Simulation summary

formula, space group, system, expt., functional, remark, result
LiC, Immm, -, -, HSE06@PBE, -, calculated largest energy gap near the Fermi level 4.597 eV; calculated occupied-unoccupied gap 4.597 eV
In3Al3As5Sb, Cm, -, -, LDA, doubtful: it includes the strain energy of another functional's geometry, E_f -0.28 eV atom⁻¹
Hf₃Ge₂, P4/mbm, "neutral N interstitial defect, supercell of 30 atoms", -, RPBE, -, average DOS within approximately ±0.4 eV of the Fermi level 0.496 states/eV per atom
Rb₂Sn₂O₃, R-3m, "Na atom occupying a Rb lattice site (site 1 of 2), site fraction 1/8", -, GGA-PBE, -, length of lattice vector a 6.172 angstrom; c 15.64 angstrom; average distance from the impurity site to the 6 nearest atoms 2.923 angstrom; atomic volume change ΔΩ/Ω_0 -0.323 %
SiS₂, P4₂/nmc, "two-dimensional crystal, thickness of 2 layers", -, r²SCAN+D3(BJ), -, cleavage energy 0.31 J/m^2
C, R-3m, "two-dimensional crystal, thickness of 5 layers", -, LDA, -, cleavage energy 0.19 J/m^2
MgIn₂Se₄, R-3m, "two-dimensional crystal, thickness of 2 layers", -, r²SCAN+D4, -, electron affinity χ 4.57 eV
In₂AlGaO₆, R3, -, -, GGA-PBEsol, -, calculated largest energy gap near the Fermi level 2.130 eV; calculated occupied-unoccupied gap 2.130 eV
Hf3TiN2, Amm2, "(010) surface, 15.0 Å film", -, revPBE, doubtful: it includes the strain energy of another functional's geometry, surface energy per unit area 2.33 J/m^2
MnCoNi₆, P4/mmm, -, -, PBE+rVV10L, -, average DOS within approximately ±0.4 eV of the Fermi level 1.167 states/eV per atom; spin polarization ratio near the Fermi energy -45.62 %; maximum site-projected spin moment 3.254 Bohr magnetons
L12 FeNi₃(111), -, 8.1 Å slab, -, GGA-PBEsol, -, average DOS within approximately ±0.2 eV of the Fermi level 0.844 states/eV per atom; maximum site-projected spin moment 2.904 Bohr magnetons
Pb₂ZrTiO₆(010), Amm2, 4.0 Å slab, -, GGA-PBEsol, -, electron affinity χ 3.65 eV
orthorhombic tridymite (SiO₂), C222₁, "neutral missing O atom (site 2 of 3), supercell of 36 atoms", "undoped SiO2 (α-quartz, P3121): band gap = 8.9 eV", GGA-PBEsol, -, calculated largest energy gap near the Fermi level 5.354 eV; calculated occupied-unoccupied gap 5.354 eV
4H-Cu(0001), -, 14.5 Å slab, Cu (Fm-3m): mean surface energy = 1.67 J/m² (near melting point), CHGNet 0.3.0 (machine-learned potential), -, surface energy per unit area 0.85 J/m^2
TaW, C2/m, "(100) surface, 11.2 Å film", -, MACE-MPA-0 (machine-learned potential), -, surface energy per unit area 3.34 J/m^2
Sb2Se2Te, -, sheet, -, GGA-PBE, -, ionisation energy 5.54 eV
ScTiCN(11-20), R3m, 7.8 Å slab, -, PET-OMAD-S (machine-learned potential), -, surface energy per unit area 3.03 J/m^2
Bi2Te2S, R-3m, "sheet, 2 layers", -, LDA, -, ionisation energy 5.31 eV
Sr₂HfSnO₆, I4/m, "Pb atom occupying a Sn lattice site, site fraction 1/4", -, GGA-PBEsol, -, calculated largest energy gap near the Fermi level 3.010 eV; calculated occupied-unoccupied gap 3.010 eV
Hf₂Al₃(100), Fdd2, 9.5 Å slab, -, r²SCAN+rVV10, doubtful: it includes the strain energy of another functional's geometry, surface energy per unit area 2.12 J/m^2
Al₂AsI, Cm, -, -, rVV10, -, cell volume per atom 29.3 Å^3/atom
C40 NbSi2, P6222, "(0001) surface, 6.6 Å film", -, GGA-PBE, doubtful: it includes the strain energy of another functional's geometry, surface energy per unit area 2.28 J/m^2
MgCd2ZnS2O2, Amm2, "neutral Zn interstitial, 32-atom cell", -, r²SCAN, -, calculated largest energy gap near the Fermi level 0.921 eV; calculated occupied-unoccupied gap 0.235 eV
SnSSe, P-3m1, "two-dimensional crystal, thickness of 2 layers", -, GLLB-SC, -, "calculated direct gap E_g,dir 1.973 eV"
chalcopyrite CuInS₂(110), I-42d, 9.7 Å slab, "bulk CuInS2 (chalcopyrite, I-42d): band gap = 1.5 eV (298 K)", GGA-PBE, -, "calculated direct gap E_g,dir 0.669 eV"
CaZrTa2O8, C2, "Mo substituting for Ta (site 2 of 2), 1 in 4", -, HSE06@PBE, -, calculated largest energy gap near the Fermi level 2.363 eV; calculated occupied-unoccupied gap 1.836 eV; net magnetic moment of the simulation cell (spin only) 1 Bohr magnetons; maximum site-projected spin moment 0.757 Bohr magnetons
CdHgTe2, R3m, "(11-20) surface, 9.2 Å film", -, GGA-PBEsol, -, surface energy per unit area 0.22 J/m^2
NiSi, Pmmn, "(010) surface, 14.6 Å film", -, BLYP, -, average DOS within approximately ±0.2 eV of the Fermi level 0.328 states/eV per atom
GeSi₅N₈, I-4, "C atom occupying a N lattice site (next to 1 Ge and 2 Si), site fraction 1/16", -, GGA-PBE, -, net magnetic moment of the simulation cell (spin only) 1 Bohr magnetons; maximum site-projected spin moment 0.356 Bohr magnetons
MgSnO₂, Pm, "neutral Mg-on-Sn antisite (site 1 of 3), 24-atom host supercell, chemical potentials taken from the elemental phases", -, SevenNet-0+D3(BJ) (machine-learned potential), doubtful: it relaxed to a cell whose proportions differ from the given one's by over 8%, formation energy -1.93 eV
Y₂ScAlN₄, P2/m, "neutral Al-on-Y antisite (site 1 of 2), 32-atom host supercell, chemical potentials taken from the elemental phases", -, AM05, doubtful: it includes the strain energy of another functional's geometry, formation energy 1.92 eV
Mg2Cd2Se3Te, P3m1, "(11-20) surface, 6.6 Å film", -, r²SCAN+D3(BJ), doubtful: it includes the strain energy of another functional's geometry, surface energy per unit area 0.48 J/m^2